We ran r2SCAN+U on NiFe(BO₃)₂ (R3̄) and found that its colour CIELAB (L*) is 38, its colour CIELAB (a*) is 5, its colour CIELAB (b*) is -13 and its colour CIELAB (C*) is 14.
We ran r2SCAN on Na₃PSe₃S (R3c) and found that its field gradient Vzz (Na) is -0.85 ×10²¹ V/m², its field gradient's asymmetry (Na) is 0.27, its quadrupole coupling size (Na) is 2.14 MHz, its highest NQR line (Na) is 1.08 MHz, its field gradient Vzz (P) is -0.98 ×10²¹ V/m² and its field gradient's asymmetry (P) is 0.00.
When CrHf₂S₄ (C2/m) is calculated with r2SCAN, the quadrupole coupling size (Hf) is 617 MHz and the highest NQR line (Hf) is 132 MHz.
When Na₂Zn(CO₃)₂ (R3̄) is calculated with r2SCAN shifted to the HSE06 gap, the refractive index at long wavelengths is 1.62, the electronic permittivity is 2.64, the refractive index at 589 nm is 1.64, the birefringence at long wavelengths is 0.175, the birefringence at 589 nm is 0.184 and the Abbe number is 60.